the reaction CHCHCCHO* + O* → CHCHCCO* + OH* on Ir(111) by rev-vdW-DF2 (remark: not checked against measurements) → reaction energy (each species adsorbed separately) 0.18 eV
breakdown of CH2CCH already adsorbed on copper (111) into CH2C* and CH* by rev-vdW-DF2 (remark: not checked against measurements) → reaction energy (each species adsorbed separately) 1.33 eV
the reaction Ti(N(CH3)2)Cl* → Ti(N(CH3)2)* + Cl* on N/Ti-terminated TiN(100) by r2SCAN+rVV10//rev-vdW-DF2 (remark: this method puts whole depositions too far uphill) → reaction energy (each species adsorbed separately) 1.46 eV
reaction Ru(chd)(CO)3* + O* → Ru(chd)(CO)2* + CO2* on Ru(10-11), chd: 1,3-cyclohexadiene by r2SCAN+rVV10//rev-vdW-DF2 (remark: this method puts whole depositions too far uphill) → reaction energy (each species adsorbed separately) 0.70 eV